Computed values

| Formula | Space group | System | Functional | DOS within ~0.4 eV of EF [states/eV per atom] |
|---|---|---|---|---|
| Mg4Rh2AuCu | R-3m | In substituting for Mg (14-fold site), 1 in 16 | DFT (r2SCAN) | 0.369 |
| Sr12Y6CdAg11 | Amm2 | - | DFT (r2SCAN) | 0.856 |